First-principles data

With DFT (r2SCAN), we obtain for W_Al[0] (site 1 of 6) in Al12W2NbTi (space group #47) (32 atoms/cell) a density of states within about 0.4 eV of the Fermi energy of 0.316 states/eV per atom.
Calculations on a neutral N vacancy (site 10 of 16) in Si5Ge7N16 (space group P1) (28-atom cell) with DFT-PBEsol (remark: doubtful) yield a net spin magnetisation per cell of 0.499 Bohr magnetons and a largest local spin magnetic moment μ_spin of 0.109 Bohr magnetons.
With DFT-PBEsol, we obtain for Si3C (space group #187) a volume per atom of 15 A^3/atom.
With r2SCAN+SOC, we obtain for the (100) facet of AlGa3Ba (space group #107) (slab thickness = 6.8 Å) an electron work function of 3.6 eV.
With hybrid DFT (HSE06), we obtain for the (11-20) facet of CuSe2 (space group #194) (slab thickness = 9.5 Å) an electron work function of 5.4 eV.
With WC, we obtain for the (100) surface of Pt2Ag5 (space group C2/m) (8.9 Å film) (remark: doubtful) a density of states within about 0.2 eV of the Fermi energy of 0.317 states/eV per atom.
Calculations on Bi_Hg in HgCd3S2Te2 (space group #38) (sublattice concentration 1/4) with hybrid DFT (HSE06) yield a calculated largest eigenvalue gap in the neighborhood of the Fermi level of 1.228 eV and a calculated energy gap between occupied and unoccupied states of 0.000 eV.
With DFT-PBEsol, we obtain for v_V[0] in Co7V (space group #225) (32 atoms/cell) (remark: doubtful) a density of states within about 0.4 eV of the Fermi energy of 1.285 states/eV per atom, a degree of spin polarisation around EF of -40.73 %, a net spin magnetisation per cell of 35.46 Bohr magnetons and a largest local spin magnetic moment μ_spin of 1.524 Bohr magnetons.
With HSE06+D3, we obtain for a nanosheet of TiHfS4 (space group #12) (2-layer-thick film) an electron affinity of 5.4 eV.
With optPBE-vdW, we obtain for the (100) facet of MoW2Nb2Ta (space group #65) (slab thickness = 9.6 Å) a density of states within about 0.2 eV of the Fermi energy of 1.266 states/eV per atom.
With DFT (r2SCAN), we obtain for the (10-10) facet of hexagonal Laves phase ReBe2 (slab thickness = 7.5 Å) an electron work function of 4.6 eV.
Calculations on In3Ti3Sc (space group #176) with r2SCAN+D3(BJ)-ATM yield a density of states within about 0.4 eV of the Fermi energy of 0.931 states/eV per atom.
Calculations on the (100) facet of NbZrN (space group #129) (slab thickness = 6.6 Å) with r2SCAN+rVV10 yield a density of states within about 0.2 eV of the Fermi energy of 0.703 states/eV per atom.
Calculations on Ga_Al in AlB2P3 (space group #25) (sublattice concentration 1/8) with PET-MAD-S 1.6 (machine-learned potential) yield a substitutional energy of 0.1 eV.
With DFT (r2SCAN), we obtain for S substituting for Se in In3Se4 (space group P-43m) (1 in 16) a substitutional energy of -0.1 eV.
With r2SCAN+rVV10, we obtain for Sc_Bi in skippenite (Bi2Se2Te) (sublattice concentration 1/14) a lattice parameter along the a axis of 4.220 Å, a unit-cell parameter c of 29.77 Å, a mean dopant-site bond length (CN = 6) of 2.864 Å and a relative variation of the volume per atom of -0.898 %.